[SevenNet-0 (machine-learned potential)] alpha-CsCl (Pm-3m), neutral Cs vacancy, 32-atom cell, Cs-rich: defect formation enthalpy ΔHf = 3.16 eV
[AM05] WAs₂ (tungsten diarsenide) (C2/m), neutral As vacancy (6-fold site), 36-atom host supercell, As-rich regime (remark: doubtful: it includes the strain energy of another functional's geometry): defect formation enthalpy ΔHf = 1.79 eV
[MACE-MPA-0 (machine-learned potential)] TiRu₂IrO₈ (Cmm2), neutral Ru vacancy (site 1 of 2), 24-atom supercell, referenced to the pure elements: defect formation enthalpy ΔHf = 3.14 eV
[PBE+D3] Ga₄TeSe₂S (P3m1), neutral S antisite on the Ga site (site 3 of 4), 32-atom supercell, referenced to the pure elements (remark: doubtful: it includes the strain energy of another functional's geometry): defect formation enthalpy ΔHf = 2.12 eV
[MACE-MPA-0 (machine-learned potential)] spinel MgRh₂O₄ (Fd3̄m), neutral O vacancy, 28-atom supercell, referenced to the pure elements: defect formation enthalpy ΔHf = 3.75 eV
[PBE] In₂Al₂Se₃Te₃, neutral Te antisite on the Se site (next to 1 Al and 2 In) in a sheet, 20-atom supercell, referenced to the pure elements: defect formation enthalpy ΔHf = 0.60 eV
[PET-MAD-S 1.6 (machine-learned potential)] ZrTa₂HfN₂ (P4mm), neutral Ta antisite on the Hf site, 24-atom supercell, referenced to the pure elements: defect formation enthalpy ΔHf = 0.17 eV
[PBE] Li₂Mn₃NbO₈ (C2/m), neutral O vacancy (next to 1 Li and 3 Mn), 28-atom supercell, referenced to the pure elements: defect formation enthalpy ΔHf = 3.08 eV